Computed values

Task: estimate the PET-OMat-S (machine-learned potential) result for FeCo2NiB2 (Cm).
Answer: energy of formation -0.26 eV per atom

Q: What does r2SCAN meta-GGA give for BaFe2HfO6 (R32)?
A: The energy of formation is -2.38 eV per atom.

Q: What does PET-OMAD-S (machine-learned potential) give for ordered W<sub>0.5</sub>Mo<sub>0.5</sub>Si<sub>2</sub> (No. 65)?
A: The energy of formation is -0.52 eV per atom.

Task: estimate the DFT-LDA result for SbNbS<sub>4</sub> (No. 187) (remark: doubtful: it includes the strain energy of another functional's geometry).
Answer: energy of formation -0.59 eV per atom